DFT results

According to r2SCAN+rVV10, the etch step (*O)3SiF + HF(g) + HF(g) → (*O)2SiF2 + *OH + HF(g) (HF breaking the Si-O back bond, with a second HF as the proton's relay) on α-cristobalite SiO2(101) with 4.9 NH2 per nm² (1.63 nm² cell) (remark: this method missed its lab check on barriers; the surface is metastable, as it has a lower form) has a barrier height ΔE‡ above the adsorbed pre-reaction complex of 1.37 eV, an E_TS (relative to separated reactants) of -0.02 eV and a ΔE‡_rev (adsorbed products → TS) of 0.42 eV.